* InMg₃Ni₂Sc₄ in Amm2, no. 38: HSE12s (remark: doubtful: the cell and its end members may not have kept one structure) mixing enthalpy with respect to I4/mmm Mg₂Sc₂Ni and I4/mmm In₂Sc₂Ni -59.15 meV atom⁻¹
* NaAcSbH in P-6m2: r²SCAN (remark: doubtful) εs 24.2
* IrNb₂Pt₅ in I4/mmm, no. 139: LDA mean density of states in a window of roughly ±0.2 eV centred on EF 0.986 states/eV per atom
* L12 FePd₃, +4.5% equibiaxial strain in (110), other strain components zero: LDA mean density of states in a window of roughly ±0.2 eV centred on EF 1.165 states/eV per atom, mean Fermi velocity ⟨vF⟩ 2.527 10⁵ m/s, near-EF spin polarization -56.01 %, highest spin magnetic moment among all atomic sites 3.207 μ_B, E_strain 74.23 meV atom⁻¹, ⟨σ∥⟩ (tension positive) 17.44 GPa [observed: unstrained FePd3 (Cu3Au type, Pm-3m): ordered moment = 2.73 μB (for Fe, 300 K, neutron diffraction and magnetization)]
* AgBS₂ in C2/c, no. 15: ωB97X theoretical minimum direct band gap 7.722 eV
* Hf2N2S in Immm: TASK theoretical minimum direct band gap 2.909 eV
* AlCu₂Rh in F-43m, no. 216: BEEF-vdW mean density of states in a window of roughly ±0.2 eV centred on EF 0.444 states/eV per atom, mean Fermi velocity ⟨vF⟩ 6.521 10⁵ m/s, Drude ħω_p (rms average over x, y and z) 6.659 eV, directionally averaged resistivity–mean free path product 8.418 10⁻¹⁶ Ω m²
* 33R-CSi, +1% equibiaxial strain in (11-20), other strain components zero: GGA-PBEsol average distance from each atom to its closest neighbor 1.894 Å, shortest center-to-vertex distance in the C coordination polyhedron 1.893 Å, distance from carbon to the furthest atom in its first coordination sphere 1.911 Å
* AgCuIn2S2Te2 in C2: GGA-PBEsol isotropic shear modulus μ (Hill approximation) 17.91 GPa, isotropic Young's modulus in the Voigt–Reuss–Hill (VRH) scheme 48.56 GPa, ω_max(Γ) of the simulation cell 279.9 1/cm, Voigt-Reuss-Hill Poisson ratio ν_VRH 0.356, longitudinal wave speed cL in a polycrystal 3.760 km s⁻¹, S-wave velocity of the polycrystalline material 1.779 km s⁻¹
* AuCd-type MoPt, uniaxial [001] strain of -1%: GGA-PBEsol mean density of states in a window of roughly ±0.2 eV centred on EF 0.751 states/eV per atom, mean Fermi velocity ⟨vF⟩ 3.673 10⁵ m/s, E_strain 2.160 meV atom⁻¹, σ (uniaxial, tension positive) -4.489 GPa
* ScCdNi4 in F-43m, on the lattice of ScMnNi4: r²SCAN average distance from each atom to its closest neighbor 2.510 Å, Cd-site bond length averaged over the 16 nearest neighbours 2.820 Å
* AgAuPt₂Zr₈ in I4/mmm, no. 139: r2SCAN+SOC theoretical energy band gap 0.00 eV